{"formula": "Cu₅Pt₄Co", "sg": "P-1", "xc": "MACE-MPA-0 (machine-learned potential)", "K_0 [GPa]": 177}